a-In₂₁Si₁₀.₃Ge₅.₅O₆₃.₂ by r²SCAN+rVV10 (remark: a learned potential made the glass) => density 5.241 g/cm³, Young's modulus 85.7 GPa, mean coordination of the cations 5.03, mean bond length 1.991 Å, formation energy -2.13 eV/atom
a-Hf₂₆Zr₄Si₃.₃O₆₆.₇ by r²SCAN+rVV10 (remark: a learned potential made the glass) => density 8.163 g/cm³, Young's modulus 135 GPa, mean coordination of the cations 6.12, mean bond length 2.072 Å, formation energy -3.63 eV/atom
a-S60As21Ga19 by r²SCAN with HSE06's shift (remark: a learned potential made the glass) => refractive index at 1550 nm 2.397
a-Hf₂₄.₇Al₁₂.₂O₅₄.₃N₈.₈ by r²SCAN (remark: a learned potential made the glass) => static dielectric constant 16.3